{"formula": "P2S3Sc6Sn", "sg": "C2/m, monoclinic", "xc": "r2SCAN", "occupation n_3p per P atom": 4.1, "occupied P 3p band centre relative to EF [eV]": -3.49, "occupation n_3p per S atom": 4.8, "occupied S 3p band centre relative to EF [eV]": -5.16}
{"formula": "KO12Ti2V3", "sg": "R-3c, rhombohedral", "xc": "r2SCAN", "valence-band separation Ev1 − Ev2 [eV]": 0.11}
{"formula": "AlAu4Ge", "sg": "C2/c, monoclinic", "xc": "r2SCAN", "average Bader volume of Au [Å^3]": 21.5, "average Bader volume of Al [Å^3]": 6.5, "average Bader volume of Ge [Å^3]": 15.5}
{"formula": "Sr2Y2Sn2S", "sg": "I4/mmm", "xc": "r2SCAN", "imaginary part of the interband dielectric function at 0.5 eV": 11, "imaginary part of the interband dielectric function at 0.75 eV": 5.2, "imaginary part of the interband dielectric function at 1 eV": 13, "imaginary part of the interband dielectric function at 1.25 eV": 14, "imaginary part of the interband dielectric function at 1.5 eV": 14, "imaginary part of the interband dielectric function at 2 eV": 13}
{"formula": "CaScGe", "sg": "P4/nmm", "xc": "r2SCAN", "ρλ along the worst axis [×10⁻¹⁶ Ω m²]": 206, "spin polarisation of the current [%]": 100}
{"formula": "Al2TeO6", "sg": "P321", "xc": "r2SCAN", "shear modulus G [GPa]": 130, "E-modulus [GPa]": 324, "Poisson's ratio σ": 0.25, "ρ [g/cc]": 5.33, "hydrostatic bulk modulus [GPa]": 210, "universal anisotropy index A^U": 0.08}
{"formula": "La3OS3", "sg": "Pnma, orthorhombic", "xc": "r2SCAN", "energy above the hull (EAH) [meV/atom]": 25, "cohesive energy [eV/atom]": 6.17, "ρ [g/cc]": 5.42}
{"formula": "FeNiO3", "sg": "R3, rhombohedral", "xc": "r2SCAN+U", "shear modulus G [GPa]": 91.7, "E-modulus [GPa]": 237, "Poisson's ratio σ": 0.29, "ρ [g/cc]": 5.57, "hydrostatic bulk modulus [GPa]": 187, "universal anisotropy index A^U": 0.04}
{"formula": "As2IrMnSr", "sg": "I-4m2, tetragonal", "xc": "r2SCAN", "max. atomic-sphere spin moment ms [Bohr magnetons]": 3.55}
{"formula": "Br6CsIrNi", "sg": "P312, trigonal", "xc": "r2SCAN+U+rVV10", "magnitude of the Ni spin magnetic moment with spin-orbit coupling [Bohr magnetons]": 1.63, "total ms (with SOC) [μB per formula unit]": 2.00}
{"formula": "Ga2Ni3Tb", "sg": "P6/mmm, hexagonal", "xc": "r2SCAN", "avg. Bader charge (Tb) [e]": 1.57, "avg. Bader charge (Ni) [e]": -0.52, "avg. Bader charge (Ga) [e]": 0.00}
{"formula": "K2Cu3CoF12", "sg": "P-1", "xc": "r2SCAN+U", "Nv at 300 K [cm^-3]": 1e+20, "ΔE to next VB (same spin) [eV]": 0.97, "energy separation between the spin-up and spin-down valence-band maxima [eV]": 0.88}